crystal  space group  functional  net magnetization [μB/atom]
Mg3Cu2S4  R-3m, No. 166  DFT (r2SCAN)  0.00
ZrSe3  P21/m, No. 11  r²SCAN+D4  0.00
Al6Ca  P42/mnm, No. 136  DFT (PBEsol)  0.00
PtMgLiSb  F-43m, No. 216  r²SCAN+rVV10  0.00